A neutral vacant Ag site (Va_Ag) in tetragonal AgIn2Sc3 (#123) (24-atom cell) was studied in r²SCAN, where its average outward displacement of the defect's nearest neighbors equals -0.080 Å and its maximum atomic displacement in the host lattice equals 0.082 Å.